PBE predicts that Li5Al2Cr3O10 (P-1) has a density ρ of 3.89 g/cm³, a decomposition energy (negative if stable) of 14 meV/atom and an atomisation energy per atom of 5.24 eV atom⁻¹.
r2SCAN predicts that YbIrIn5 (P4/mmm) has a density ρ of 9.75 g/cm³, a decomposition energy (negative if stable) of -31 meV/atom, an atomisation energy per atom of 3.48 eV atom⁻¹ and a DOS(EF) of 0.37 per eV per atom.
PBEsol predicts that VSr3N3 (P6_3/m, #176) has a density ρ of 4.40 g/cm³.
r2SCAN gives Ni2Re3V (P-62m, #189) a density ρ of 15.30 g/cm³, a decomposition energy (negative if stable) of 201 meV/atom, an atomisation energy per atom of 6.11 eV atom⁻¹ and a DOS(EF) of 0.66 per eV per atom.